DFT results

At the r2SCAN level, substitutional Se on the P site in ordered CdGe0.5Si0.5P2 (No. 82) (1-in-20 replacement) shows a cell parameter a of 5.745 angstrom, a unit-cell edge length c of 10.73 angstrom, a ⟨d⟩ from the doped site to its 4 NNs of 2.611 angstrom and a change in cell volume per atom of 1.396 %.

According to HSE06, KBiSSe (No. 160) has a cell parameter a of 4.195 angstrom and a unit-cell edge length c of 22.73 angstrom.

At the r2SCAN level, Ba5Ca (No. 38) shows a cell parameter a of 7.252 angstrom, a lattice constant b of 4.387 angstrom and a unit-cell edge length c of 23.15 angstrom.

At the HSE06+D3 level, In2Ga4Te5Se (No. 8) shows a cell parameter a of 17.86 angstrom, a lattice constant b of 4.110 angstrom, a unit-cell edge length c of 10.67 angstrom, a ρ of 5.361 g/cc, a mean nearest-neighbour (NN) spacing of 2.607 angstrom and a lattice angle β of the conventional cell of 104.2 deg.

At the r2SCAN level, substitutional Y on the Sc site (9-fold site) in Sc4N2Te3 (No. 62) (1-in-16 replacement) shows a cell parameter a of 6.861 angstrom, a lattice constant b of 11.26 angstrom, a unit-cell edge length c of 10.67 angstrom, a ⟨d⟩ from the doped site to its 2 NNs of 2.188 angstrom and a change in cell volume per atom of 1.035 %.

According to r2SCAN, Cd4Hg2S5Te (No. 21) has a cell parameter a of 6.027 angstrom, a lattice constant b of 17.90 angstrom and a unit-cell edge length c of 6.022 angstrom.

According to r2SCAN, V3SnO8 (No. 3) has a cell parameter a of 4.536 angstrom, a lattice constant b of 5.501 angstrom and a unit-cell edge length c of 4.927 angstrom.

At the r2SCAN level, Sr2IrN2 (No. 139) shows a cell parameter a of 3.904 angstrom, a unit-cell edge length c of 12.51 angstrom, a ρ of 6.888 g/cc, a mean nearest-neighbour (NN) spacing of 2.149 angstrom and a minimum atomic pair distance r_min of 1.845 angstrom.

According to r2SCAN, ScAsS (No. 129) has a cell parameter a of 3.666 angstrom, a unit-cell edge length c of 8.081 angstrom, a ρ of 4.645 g/cc, a mean nearest-neighbour (NN) spacing of 2.651 angstrom and a minimum atomic pair distance r_min of 2.593 angstrom.

According to r2SCAN, substitutional Zr on the Lu site in LuPtAl (No. 62) (1-in-8 replacement) has a cell parameter a of 6.732 angstrom, a lattice constant b of 4.338 angstrom, a unit-cell edge length c of 7.629 angstrom, a ⟨d⟩ from the doped site to its 11 NNs of 3.036 angstrom and a change in cell volume per atom of -0.731 %.

According to r2SCAN, Cu7Zn (No. 225) has a cell parameter a of 7.200 angstrom.

At the r2SCAN level, TiWMo2Co12 (No. 187) shows a cell parameter a of 5.047 angstrom and a unit-cell edge length c of 8.094 angstrom.

According to r2SCAN, substitutional Cs on the Ba site in Ba2LaTaO6 (No. 12) (1-in-8 replacement) has a cell parameter a of 10.60 angstrom, a lattice constant b of 6.120 angstrom, a unit-cell edge length c of 6.177 angstrom, a ⟨d⟩ from the doped site to its 5 NNs of 3.059 angstrom and a change in cell volume per atom of 0.963 %.

According to r2SCAN, Pd7AuIn4 (No. 8) (small pair separation) has a cell parameter a of 11.33 angstrom, a lattice constant b of 8.504 angstrom, a unit-cell edge length c of 10.09 angstrom and a shortest Au–Au distance of 2.860 angstrom.

At the r2SCAN level, Cd substituting for Al in Al2C (P-3m1) (1 in 18) shows a cell parameter a of 3.106 angstrom, a unit-cell edge length c of 4.511 angstrom, a ⟨d⟩ from the doped site to its 3 NNs of 2.378 angstrom and a change in cell volume per atom of 2.538 %.

According to r2SCAN+rVV10, substitutional Bi on the Pd site in PdSiS3 (No. 12) (1-in-6 replacement) (remark: doubtful) has a cell parameter a of 13.86 angstrom.